DFT results

We ran PBEsol ΔSCF on r2SCAN+rVV10 geometries on a Zr atom (in Cl3Zr; bonded to 3 Cl, and to 2 O of the surface) of the adsorbed product of the step O-H* + ZrCl4 → O-ZrCl3* + HCl on OH/H-terminated Ge(100)-(2×1) (one of each per dimer, all OH on the same side of the dimer row) (coverage 0.78 per nm²) (remark: its lab check passed, but had no case like this; its calibration, in a metal, may not carry over; the product may have lower forms; less sure, as electrons probably drifted into a level that the hole pulls down; less sure for a transition metal in a compound) and found that its Zr 3d5/2 binding energy (referenced to the vacuum level of the adsorbate-free surface, calibrated to one measured line) is 186.06 eV. We ran r2SCAN ΔSCF on r2SCAN+rVV10 geometries on a surface Zr atom (bonded to 6 O, and to F of the adsorbate; 0.8 Å below the adsorbate-free surface's top heavy atom) beside intact adsorbed HF on clean ($\bar{1}$11) face of ZrO$_{2}$ in the monoclinic phase (coverage 0.75 per nm²) (remark: its lab check passed, but had no case like this; its calibration, in a metal, may not carry over; at best metastable, as a reacted form is lower; less sure for a transition metal in a compound) and found that its Zr 3d5/2 binding energy (referenced to the vacuum level of the adsorbate-free surface, calibrated to one measured line) is 186.81 eV.